DFT results

HoOs2B2 (holmium osmium boride) in Fddd, (111) slab; RPBE; H adsorption energy (RPBE): -1.08 eV; N adsorption energy (RPBE): -1.01 eV; difference in energy of adsorption (H minus N) at the GGA-RPBE level: -0.07 eV